Computed values

r2SCAN run on L12 TiPt3 (space group Pm-3m), -2% uniaxial strain along [111] finished: D(E) averaged from about 0.2 eV below to about 0.2 eV above E_F = 0.366 states/eV per atom, average Fermi velocity = 2.757 10⁵ m/s, energy relative to the unstrained structure = 7.255 meV atom⁻¹, uniaxial stress σ (positive in tension) = -7.767 GPa
vdW-DF2 run on Cu2GaAl3 (space group P-4m2, tetragonal) finished: D(E) averaged from about 0.2 eV below to about 0.2 eV above E_F = 0.295 states/eV per atom